Formula & Symmetry & Theory & Theoretical minimum direct band gap [eV] \\
\hline
WMg3O6 & No. 148 & HSE06 & 4.91 \\